Computed values

We ran r²SCAN+U on CoRuO2(BO3) (P2_12_12_1) and found that its density ρ is 5.30 g/cm3 and its ΔE vs. competing phases is 57 meV per atom.

When Ba3LaCuAs4 (Pmn21) (no spin) is calculated with r2SCAN, the density ρ is 5.33 g/cm3 and the cohesive energy is 4.02 eV/atom.

We ran r²SCAN+rVV10 on Zr3O5(O2) (Immm) and found that its density ρ is 5.86 g/cm3, its ΔE vs. competing phases is 278 meV per atom and its cohesive energy is 6.94 eV/atom.

When Nb2Rh2B3 (Pca2_1) is calculated with r2SCAN, the density ρ is 8.83 g/cm3, the ΔE vs. competing phases is 61 meV per atom, the cohesive energy is 6.67 eV/atom and the electronic DOS g(EF) is 0.36 per eV per atom.

When Cu4MnFeO6 (Cm) is calculated with r²SCAN+U, the density ρ is 5.63 g/cm3 and the ΔE vs. competing phases is 22 meV per atom.

When Sr2SbI (R-3m) is calculated with r2SCAN, the density ρ is 4.37 g/cm3, the ΔE vs. competing phases is 6 meV per atom and the cohesive energy is 3.43 eV/atom.

We ran r2SCAN on Ti2CuSn (Fm-3m) (without spin polarization) and found that its density ρ is 6.92 g/cm3, its cohesive energy is 4.27 eV/atom and its electronic DOS g(EF) is 1.117 per eV per atom.

We ran r²SCAN+rVV10 on Bi2MoO5 (C2/m) and found that its density ρ is 8.47 g/cm3, its ΔE vs. competing phases is 128 meV per atom, its cohesive energy is 4.76 eV/atom and its electronic DOS g(EF) is 0.10 per eV per atom.

We ran r2SCAN on CuF (Cmcm) and found that its density ρ is 5.64 g/cm3 and its cohesive energy is 3.53 eV/atom.

When Sc3C4 (C2/m) is calculated with r2SCAN, the density ρ is 3.60 g/cm3, the cohesive energy is 6.63 eV/atom and the electronic DOS g(EF) is 0.273 per eV per atom.

We ran r2SCAN on MnFeSn (Cmcm) and found that its density ρ is 7.95 g/cm3, its cohesive energy is 3.62 eV/atom and its electronic DOS g(EF) is 0.453 per eV per atom.

When MgPdBi2 (Amm2) is calculated with r²SCAN+rVV10, the density ρ is 9.83 g/cm3, the ΔE vs. competing phases is 160 meV per atom, the cohesive energy is 3.05 eV/atom and the electronic DOS g(EF) is 0.51 per eV per atom.

When Ca3MoO5 (P-1) is calculated with r2SCAN, the density ρ is 4.16 g/cm3, the ΔE vs. competing phases is 80 meV per atom and the cohesive energy is 5.72 eV/atom.

We ran r2SCAN on orthorhombic perovskite LaYO3 and found that its density ρ is 6.00 g/cm3 and its cohesive energy is 7.08 eV/atom.

When LaV3Sb4 (Cm) is calculated with r2SCAN, the density ρ is 7.28 g/cm3, the ΔE vs. competing phases is 88 meV per atom, the cohesive energy is 4.02 eV/atom and the electronic DOS g(EF) is 0.47 per eV per atom.

When TaNb2C3 (P6_3/mmc) (without spin polarization) is calculated with r2SCAN, the density ρ is 9.96 g/cm3, the cohesive energy is 7.94 eV/atom and the electronic DOS g(EF) is 0.251 per eV per atom.